Calculated properties

Compound  Method  Distance to the nearest Rh atom (at the easiest hop's saddle) [Å]  Height above the clean surface's outermost atom (at the easiest hop's saddle) [Å]  Bader charge (at the easiest hop's saddle) [e]  Magnitude of its Hirshfeld spin moment (at the easiest hop's saddle) [μB]
isolated H adatom on Rh(110)  DFT-PBEsol  1.79  0.44  -0.10  0.00